crystal & space group & system & theory & remark & result \\
\hline
orthorhombic perovskite ytterbium chromite & - & neutral Li in an interstitial position (Li$_{i}$), periodic cell with 40 atoms & GGA-PBEsol & 4f levels left out; 4f moments left out & total magnetization of the cell 23 μB; largest atomic spin magnetic moment 2.656 μB \\
NbRh2Al & P4/mmm & neutral Rh-on-Al antisite, 32-atom cell & r²SCAN+SOC & - & near-Fermi-level density of states (DOS, window half-width ≈ 0.4 eV) 0.634 states/eV per atom \\
VIrCoAl & F-43m & (110) surface, 6.2 Å film & PBEsol+DMFT & - & calculated band gap 0.00 eV \\
(100)-oriented monoclinic Cs$_{2}$BaI$_{4}$ surface & No. 12 & 13.4 Å thick & HSE12 & - & valence band maximum below the vacuum level 6.41 eV \\
Ga6Se3S2 & C2/m & - & GGA-PBEsol & - & cell parameter a 6.522 Å; unit-cell edge length b 3.751 Å; c-axis lattice parameter 17.52 Å; D$_{calc}$ 5.617 g/cm^3; mean nearest-neighbour distance 2.629 Å; mean bond length at the Se site for 6-fold coordination 2.707 Å \\
triclinic Hf$_{11}$WO$_{3}$ & No. 1 & distant pair & optPBE-vdW & - & near-Fermi-level density of states (DOS, window half-width ≈ 0.4 eV) 0.655 states/eV per atom \\
tetragonal Au$_{4}$Al$_{3}$ & No. 139 & - & GGA-PBEsol & - & near-Fermi-level density of states (DOS, window half-width ≈ 0.4 eV) 0.190 states/eV per atom \\
tetragonal NbCu$_{2}$ & No. 139 & - & HSE & doubtful: it includes the strain energy of another functional's geometry & heat of formation 0.12 eV atom⁻¹ \\
tetragonal RbMnCl$_{2}$Br & No. 140 & neutral Br antisite on the Mn site (Br$_{Mn}$), 40-atom supercell, referenced to the pure elements & r²SCAN & - & E$_{form}$ 5.42 eV \\
orthorhombic HfTi$_{3}$Sn$_{2}$ & No. 38 & - & GGA-PBEsol & - & near-Fermi-level density of states (DOS, window half-width ≈ 0.4 eV) 0.894 states/eV per atom; E$_{mix}$ (ref. Ti$_{2}$Sn and Hf$_{2}$Sn, both P63/mmc) 60.91 meV atom⁻¹ \\
orthorhombic strontium orthostannate & No. 64 & Cd-on-Sn substitution (Cd$_{Sn}$), site fraction 1/4 & GGA-PBEsol & - & ΔE$_{sub}$ 5.38 eV \\
Ba5SrMg4 & P4/mmm & Li substituting for Mg (site 1 of 2), 1 in 16 & r²SCAN & - & cell parameter a 4.396 Å; c-axis lattice parameter 23.91 Å; doped-site bond distance d$_{avg}$, averaged over the 8 nearest neighbours 3.832 Å; volumetric strain based on volume per atom 0.286 % \\
γ-tellurium dioxide & No. 19 & Co-on-Te substitution (Co$_{Te}$), site fraction 1/8 & PBEsol+SOC & - & total magnetization of the cell 4.989 μB; largest atomic spin magnetic moment 2.924 μB; highest atom-resolved orbital moment m$_{L}$ in absolute value 0.049 μB \\
orthorhombic Ti$_{6}$CuAl$_{5}$ & No. 65 & Mo-on-Ti substitution (Mo$_{Ti}$) (next to 6 Al, 2 Cu and 4 Ti), site fraction 1/18 & HSE & doubtful: it includes the strain energy of another functional's geometry & ΔE$_{sub}$ 0.08 eV \\
trigonal TaWMo$_{2}$P$_{4}$ & No. 156 & - & r²SCAN+SOC & - & calculated band gap 0.00 eV \\
orthorhombic LiSc$_{2}$NbN$_{4}$ & No. 42 & - & r²SCAN+D3(BJ) & - & volume per atom 10.8 Å³/atom \\
rhombohedral Mg$_{2}$NiPdO$_{6}$ & No. 146 & - & HSE & - & heat of formation -1.46 eV atom⁻¹ \\
(11$\bar{2}$0)-oriented rhombohedral Cs$_{4}$HgP$_{2}$ surface & No. 166 & 6.1 Å thick & r²SCAN & - & valence band maximum below the vacuum level 1.52 eV \\
rhombohedral Sr$_{2}$TlSbO$_{6}$ & No. 148 & Pb-on-Tl substitution (Pb$_{Tl}$), site fraction 1/4 & GAM & - & ΔE$_{sub}$ -0.46 eV \\
(110)-oriented monoclinic Pd$_{5}$Ge surface & No. 12 & 4.4 Å thick & HISS & - & calculated band gap 0.00 eV \\
(11$\bar{2}$0)-oriented rhombohedral Zn$_{5}$Se$_{3}$Te$_{2}$ surface & No. 160 & 6.2 Å thick & vdW-DF & - & calculated smallest direct gap 2.131 eV \\
Sb2AsS2 & C2/m & Ca substituting for Sb (3-fold site), 1 in 12 & r²SCAN+D3(BJ) & - & cell parameter a 10.69 Å; unit-cell edge length b 3.931 Å; c-axis lattice parameter 12.33 Å; doped-site bond distance d$_{avg}$, averaged over the 3 nearest neighbours 2.943 Å; volumetric strain based on volume per atom -1.092 % \\
hexagonal Ti$_{3}$Rh$_{2}$In$_{3}$ & No. 189 & - & vdW-DF-cx & - & near-Fermi-level density of states (DOS, window half-width ≈ 0.4 eV) 0.677 states/eV per atom \\
SrBi2O4 & R-3m & sheet, 1 layer & r²SCAN+D3(BJ) & - & directionally averaged hole effective mass (harmonic mean) 1.197 m_0 \\